First-principles data

LuNi2Ge2 (I4/mmm) by r2SCAN with spin–orbit coupling + Boltzmann transport (remark: the same calculation in r2SCAN missed its lab check) → electron mean free path at 295 K, as ρλ over the phonon-limited resistivity (along a) 3.97 nm, electron mean free path at 295 K, as ρλ over the phonon-limited resistivity (along c) 5.40 nm, current-weighted electron mean free path at 295 K (along a) 5.12 nm, current-weighted electron mean free path at 295 K (along c) 6.12 nm
SiMe3(NEt2) adsorbed on bare TiN(100), coverage 0.86 per nm², intact by r2SCAN+rVV10 (remark: this method missed its lab check) → adsorption energy (negative if bound) -0.98 eV
a-In-Zn-O (cation ratio In:Zn = 1:5), Zn atom (bonded to 4 O; 2.66 Å from the defect) at interstitial H (charge +1; as a hydroxyl; nearest metals Zn at 2.4 Å, Zn at 2.5 Å, Zn at 2.5 Å, Zn at 2.6 Å and Zn at 2.7 Å) by r²SCAN (remark: such values missed their lab check; a learned potential made the glass; includes a lasting rearrangement of the glass) → quadrupole coupling C_Q of ⁶⁷Zn 28.0 MHz, field-gradient asymmetry η 0.35
the gas-phase dissociative electron attachment e⁻ + RuO2I2 → RuO2I + I⁻ by r2SCAN-D4//ωB97X-D3(BJ) (remark: not checked against measurements) → thermochemical threshold energy at 0 K -1.30 eV
(0001) surface of ruthenium with all fcc hollow sites occupied by hydrogen atoms, reaction MoCl5 → MoCl4* + Cl*, cell footprint 1.01 nm², gas pressure set to 10 Pa by transition-state theory on optB88-vdW//r2SCAN+rVV10 (remark: r2SCAN+rVV10 missed its lab check on sticking probabilities; another reaction may be faster) → log10 of the reverse rate constant in s⁻¹ (250 °C) 7.5
HfRuP (P-62m) by LAK (remark: not checked against measurements; the lattice has imaginary phonons at 295 K in one or more functionals) → Fermi surface area summed over both spins 18.9 Å⁻², mean Fermi velocity 3.06 ×10⁵ m/s, density of states at the Fermi level 0.725 states/(eV atom)
a-Si3N4 with 4.3 NH2/nm² and 4.3 NH/nm², MoO2Cl2 adsorbed on a full inhibitor layer of pinacolborane (bound by HBpin + H* → BC6H12O2* + H2; 1.7 per nm²), A = 1.16 nm² per cell by transition-state theory on optB88-vdW//r2SCAN+rVV10 (remark: not checked against measurements; one patch of a glass that a learned potential made; the slab has a lower form; with estimated vibrations) → Arrhenius activation energy of molecular desorption (400 °C) 0.85 eV, log10 of the rate constant of molecular desorption in s⁻¹ (250 °C) 10.1, log10 of the rate constant of molecular desorption in s⁻¹ (400 °C) 11.9, log10 of the rate constant of molecular desorption in s⁻¹ (550 °C) 13.1
the gas-phase abstraction B(CH3)3 + H → B(CH2)(CH3)2 + H2 by r2SCAN-D4//ωB97X-D3(BJ) → reaction enthalpy at 298 K -42.7 kJ/mol
gas-phase reaction SnH3(iBu) → SnH3 + iBu by a collision-limit estimate on ωB97M(2)//PBE0-D3(BJ) (remark: not checked against measurements) → log10 of an upper bound on the high-pressure rate constant in s⁻¹ (200 °C) -12.2, log10 of an upper bound on the high-pressure rate constant in s⁻¹ (300 °C) -6.8, log10 of an upper bound on the high-pressure rate constant in s⁻¹ (400 °C) -3.0
reaction MoI* → Mo* + I* on Mo/N-terminated β-Mo2N(001) by optB88-vdW//rev-vdW-DF2 (remark: the same calculation in rev-vdW-DF2 missed its lab check) → activation barrier from the adsorbed reactant 0.14 eV
Sn on Mo's site in free-standing monolayer 2H-MoTe2 by HSE (remark: not checked against measurements) → formation energy when neutral (from α-Sn and bcc Mo) 3.33 eV
the gas-phase dissociative ionization e⁻ + CF3CHF → CF3CH + F⁺ + 2 e⁻, parent molecule: 1,2,2,2-tetrafluoroethyl radical by B2GP-PLYP-D3(BJ)//ωB97X-D3(BJ) (remark: not checked against measurements) → thermochemical threshold energy at 0 K 22.49 eV
a-InGaZnO4 (cooling rate 3 K/ps), O atom (of those within 4 Å) whose 1s level changes most at an O vacancy holding one H (charge +1) by LAK ΔSCF on r2SCAN geometries (remark: not checked against measurements; a learned potential made the glass; without the cell's charged background, about 0.2 eV higher per unit of positive charge; some sites include a lasting rearrangement of the glass) → core-level O 1s binding-energy shift (relative to its element's mean in the defect-free film, mean over 21 sites) -0.06 eV, core-level O 1s binding-energy shift (relative to its element's mean in the defect-free film, lowest of 21 sites) -1.21 eV, core-level O 1s binding-energy shift (relative to its element's mean in the defect-free film, highest of 21 sites) 0.92 eV, core-level O 1s binding-energy shift (relative to its element's mean in the defect-free film, mean over the 3 sites where it's bonded to 2 In and 1 Ga) -0.22 eV, core-level O 1s binding-energy shift (relative to its element's mean in the defect-free film, mean over the 3 sites where it's bonded to 1 In and 2 Ga) 0.52 eV
an extra Y atom in amorphous SiO2, charge +1, Fermi level at mid-gap, mean over cells' lowest sites by PBEsol on r2SCAN geometries (remark: not checked against measurements; a learned potential made the glass) → solution energy (against bulk Y) -1.17 eV, solution energy (against a free Y atom) -5.78 eV
amorphous SiO2 with a methylated surface, used as a model of SiOCH, having 2.8 Si-CH3 and 1.4 OH per square nanometer, reaction O-H* + SiH2I2 → O-SiHI2* + H2, cell footprint 1.45 nm², gas pressure set to 10 Pa by transition-state theory on HSE06-D3(BJ)//r2SCAN+rVV10 (remark: r2SCAN+rVV10 missed its lab check on sticking probabilities; one patch of a glass that a learned potential made; the slab may have a lower form; with estimated vibrations) → log10 of the rate constant of the reaction from the adsorbed state in s⁻¹ (250 °C) -3.1
alpha-Al2O3 (R-3c), interstitial O, charge 0, atom: O with 4 Al at 1.84 to 2.05 Å, 3.2 Å from the defect by PBEsol ΔSCF on r2SCAN geometries (remark: such values missed their lab check) → core-level O 1s binding-energy shift (relative to the perfect crystal) -0.18 eV
the gas-phase dissociative ionization e⁻ + Me2SO2 → CH3SO2⁺ + CH3 + 2 e⁻, parent molecule: dimethyl sulfone by CCSD(T)//ωB97X-D3(BJ) (remark: not checked against measurements) → thermochemical threshold energy at 0 K 11.74 eV
Re on Hf's site beside a vacancy of S in free-standing monolayer 1T-HfS2 by HSE (remark: not checked against measurements) → binding energy (positive if they attract) (between neutral defects) 1.07 eV
the asymmetric 35.4° grain boundary (1 -4 1)/(-11 -4 5) (Σ27) in L12 Al3Sc by r²SCAN → excess volume per area 0.44 Å, shortest Al-Al distance 2.54 Å, shortest Al-Sc distance 2.73 Å, shortest Sc-Sc distance 3.22 Å
a 3-layer stack of BN in Ab Ca Ac stacking, sites lettered from the bottom, anions in capitals by r2SCAN+rVV10 (remark: not checked against measurements) → interlayer binding energy (per interface) 20.68 meV/Å², electrostatic potential step (vacuum above minus below) -119.6 mV, out-of-plane 2D polarization (positive upward) -1.059 pC/m
2H-WSe2, La(W) by HSE (remark: the carriers may be the host's own; not converged with the cell's size; less sure for a partly filled d or f shell; not checked against measurements) → transition level above valence band (0/-1) 0.41 eV, transition level below conduction band (0/-1) 1.10 eV, transition level above valence band (-1/-2) 0.86 eV, transition level below conduction band (-1/-2) 0.65 eV
AlN (aluminum nitride), Si(Al)-B(Al) complex, q = +1 by r²SCAN → Bader charge of N (one atom 1.2 Å from the defect's centre) -2.27 e, Bader charge of N (mean over 2 atoms 2.2 Å from the defect's centre) -2.35 e, Bader charge of N (mean over 2 atoms 2.4 Å from the defect's centre) -2.38 e, Bader charge of Al (mean over 2 atoms 2.5 Å from the defect's centre) 2.40 e, Bader charge of Al (one atom 2.7 Å from the defect's centre) 2.40 e, Bader charge of N (one atom 3.0 Å from the defect's centre) -2.34 e
Ta-site In in amorphous Ta50Si20N30, unweighted average over sites by PBEsol on r2SCAN geometries (remark: not checked against measurements; a learned potential made the glass; some hops differ from the host atom's; sites were chosen for an easy hop of the host's atom) → binding energy to a neighbouring Ta vacancy (positive if they attract) 0.66 eV
*SiHCl → *SiCl + *H on Mo5Si3(110) (Si-terminated) by rev-vdW-DF2 (remark: this method missed its lab check) → activation barrier from the adsorbed reactant 0.56 eV
isolated neutral Sn–Au diatomic system, lowest state found, E(AB) − E(A) − E(B) by scalar-relativistic ωB97M-V (remark: not checked against measurements) → interaction energy (0.4 Å apart) 8580.0 eV, interaction energy (0.45 Å apart) 5981.8 eV, interaction energy (0.5 Å apart) 4316.9 eV, interaction energy (0.6 Å apart) 2411.5 eV, interaction energy (0.7 Å apart) 1393.1 eV, interaction energy (0.8 Å apart) 827.3 eV
gaseous FeCl(CO)2, name: dicarbonylchloroiron by PBE0-D3(BJ)//ωB97X-D3(BJ) (remark: a ground state's spin is unsure) → electronic energy of the doublet relative to the quartet 0.35 eV
a-Al2O3/a-SiO2 stack, O atom (bonded to 2 Al at 1.69 to 1.70 Å with an angle of 129°; 1.2 Å into the amorphous Al2O3 from the interface) in a stack by HSE (remark: one small model of the interface) → intrinsic-atomic-orbital (IAO) charge of O (ground state) -0.94 e
the reaction HCl* → Cl* + H* on Ir(111) precovered with 5.8 O per nm², 1.03 nm² cell by harmonic transition-state theory on r2SCAN+rVV10//rev-vdW-DF2 (remark: the same calculation in rev-vdW-DF2 missed its lab check on clean surfaces' barriers) → log10 of the backward rate constant in s⁻¹ (300 °C, per site at unit coverages) 5.2
cubic intermetallic Li2AuIn (F-43m) by PBEsol + Boltzmann transport (remark: the same calculation in r2SCAN missed its lab check) → electron mean free path at 295 K, as ρλ over the phonon-limited resistivity 11.1 nm, current-weighted electron mean free path at 295 K 11.6 nm
isolated neutral Se–Cd diatomic system, lowest state found, V(r)/(Z_1Z_2e²/4πε_0r) by scalar-relativistic r2SCAN (remark: not checked against measurements) → screening function (1.3 Å apart) 0.00251, screening function (1.4 Å apart) 0.00172, screening function (1.5 Å apart) 0.00116, screening function (1.6 Å apart) 0.000762, screening function (1.8 Å apart) 0.000265, screening function (2 Å apart) 2.01e-05
bare tungsten(110), reaction [C5H14NSi]* + TaCl5 → Cl* + [C5H14NSi]TaCl4* at a full inhibitor layer of (dimethylamino)trimethylsilane (bound by SiMe3(NMe2) → SiC5H14N* + ½ H2; 2.0 per nm²), A = 1.48 nm² per cell by r2SCAN+rVV10 (remark: not checked against measurements; an unconfirmed saddle; its electronic state is in doubt) → transition-state energy (relative to the separated reactants) -0.15 eV, activation barrier (from the adsorbed state) 0.76 eV
one niobium atom on an unsupported, defect-free monolayer of 1T-PtSe2 by RPBE on r2SCAN+rVV10 geometries (remark: the same calculation in r2SCAN+rVV10 missed its lab check; may not be converged) → energy relative to the free atom (at the transition state for passing through) -4.47 eV